{"compound": "SiO₂ over Si₃N₄", "system": "N vacancy (charge -3; 4.6 Å into the amorphous Si3N4 from the interface; nearest its centre are Si at 1.4 Å, Si at 1.5 Å and N at 2.4 Å) in a stack", "method": "PBEsol on HSE06 geometries", "remark": "atoms' shifts narrowly missed their lab check; one small model of the interface; atoms move off their sites", "defect-induced initial-state Si 2p CLS of a single atom at 1.4 Å from the centre of the defect [eV]": -1.40, "defect-induced initial-state Si 2p CLS of a single atom at 1.5 Å from the centre of the defect [eV]": -1.89, "defect-induced chemical shift of the nitrogen 1s binding energy (initial state, one atom, lower-valued of 2 environments at 2.4 Å from the defect centre) [eV]": -1.83, "defect-induced N 1s core-level binding energy shift (initial-state approximation, single atom at 2.4 Å from the defect centre, higher-valued of 2 groups there) [eV]": -0.58, "defect-induced initial-state N 1s CLS of a single atom at 2.5 Å from the centre of the defect [eV]": -1.49, "defect-induced initial-state N 1s CLS of a single atom at 2.6 Å from the centre of the defect [eV]": -2.73}
{"compound": "monoclinic hafnium oxide", "space_group": "P2₁/c", "system": "Hᵢ-Nᵢ complex, charge -1, spin 1/2, about C1 symmetry, nucleus: Hf with 7 O at 2.12 to 2.30 Å, 1 N at 2.21 Å and 1 H at 2.45 Å, 2.21 Å from the atom with the most spin", "method": "DD-PBE0 on HSE06 geometries", "remark": "this charge is never the stable one", "net spin within the atom's Voronoi cell [electrons]": -0.010}
{"compound": "amorphous InGaZnO₄ quenched at 270 K/ps", "system": "interstitial H (charge 0; as H on metal; nearest metals Zn at 1.8 Å, Ga at 2.3 Å, Zn at 2.4 Å, Ga at 2.5 Å and Ga at 3.3 Å)", "method": "r2SCAN", "remark": "not checked against measurements; a learned potential made the glass; the structure isn't a minimum in HSE06; this form is never the stable one in HSE06", "In, Ga and H hyperfine-induced ESR width (SD of the full spectrum about its centre) [mT]": 18.6, "RMS field spread σ_B of the whole In, Ga and H EPR hyperfine pattern about its center of gravity (largest single-nucleus contribution excluded) [mT]": 4.7, "spin delocalization (participation ratio, fraction of the ~170-atom cell)": 0.033}
{"compound": "In-Zn-O in the amorphous phase (In:Zn at. ratio 1:1)", "system": "Zn atom (bonded to 4 O; 3.31 Å from the defect) at an O vacancy (charge 0; the missing O was bonded to 1 In and 3 Zn; nearest metals In at 1.7 Å, Zn at 1.7 Å, Zn at 1.7 Å, Zn at 2.6 Å and Zn at 3.3 Å)", "method": "LAK on r2SCAN geometries", "remark": "such values missed their lab check; a learned potential made the glass", "C_Q(⁶⁷Zn) [MHz]": 26.4}